Computed values

LaYAgZn in P4mm, #99 was studied in SCAN+rVV10 (remark: doubtful: the cell isn't fully relaxed), where its mean density of states in a window of roughly ±0.2 eV centred on E_F equals 0.830 states/eV per atom and its average Fermi velocity equals 3.219 10⁵ m/s. Within r2SCAN meta-GGA, BaMn2Sn2 in I4/mmm, #139 (applied [100]–[001] shear of +0.75%) is found to have a mean density of states in a window of roughly ±0.2 eV centred on E_F of 0.220 states/eV per atom, a largest atomic spin magnetic moment of 4.259 μ_B, a strain energy per atom of 0.128 meV/atom and a shear stress σ_s of 0.208 GPa. BaRuAs in P4/nmm, #129 (in the unit cell of BaRuP) was studied in DFT-LDA, where its mean density of states in a window of roughly ±0.2 eV centred on E_F equals 0.713 states/eV per atom. Au2CdGeSe2Te2 in Fmm2, #42 (in the unit cell of Ag2CdGeSe2Te2) was studied in r2SCAN+rVV10, where its mean density of states in a window of roughly ±0.2 eV centred on E_F equals 0.082 states/eV per atom.